Computed values

When defect complex of an oxygen vacancy and an added sulfur atom near the a-Al2O3/a-InGa3Zn2O8 heterointerface (distance from interface 1 into the amorphous InGa3Zn2O8: 0.3 Å) is calculated with TASK (remark: one site in one model; one charge is only metastable; the glass itself may hold the carrier; includes a wider rearrangement of the stack; the same calculation in HSE06 missed its lab check), the ε(+1/0) − E_VBM, a-InGa3Zn2O8 is -0.43 eV.
When a C vacancy (V(C)) in 4H-SiC (k configuration on the C sublattice, M(q = -1) = 1 μ_B, M(q = -2) = 0 μ_B) is calculated with DD-r2SCAN (remark: one charge is never the lowest (negative U); this level is far from its measurements), the (-1/-2) defect level above the top of the valence band is 2.90 eV and the (-1/-2) defect level below the bottom of the conduction band is 0.61 eV.
When an O atom (neighbours Zn at 1.96 Å (which has 4 O), In at 2.18 Å (4 O), In at 2.19 Å (3 O), In at 2.22 Å (5 O); 3.36 Å from the defect) at an O vacancy holding one H (charge 0; as H on metal; the missing O was bonded to 2 In and 1 Zn; nearest metals In at 1.9 Å, In at 2.2 Å, Zn at 2.4 Å, Ga at 3.4 Å and Ga at 3.6 Å) in am-InGaZnO4 is calculated with DFT-r2SCAN (remark: not checked against measurements; a learned potential made the glass; it may ionize in a larger cell; this form is never the stable one in HSE06), the isotropic ¹⁷O hyperfine constant a_iso is -100 MHz, the ¹⁷O hyperfine principal value (smallest in magnitude) is -89.0 MHz, the principal ¹⁷O hyperfine coupling constant of intermediate magnitude is -89.0 MHz and the principal value of A(¹⁷O) with the largest magnitude is -123 MHz.
When tetragonal (P42/nmc) Hf0.5Zr0.5O2 with Sm on 18.8% of the cation sites and compensating vacancies on 4.69% of the O sites (stress-free, one quasi-random Hf13Zr13Sm6O61 cell) is calculated with DFT-HSE06 (remark: not checked against measurements; the tetragonal cell is distorted, and is tetragonal only on average; nearer to cubic than to tetragonal), the pseudocubic short-axis length is 5.157 Å, the intermediate pseudocubic lattice constant is 5.167 Å and the longest edge of the pseudocubic cell is 5.180 Å.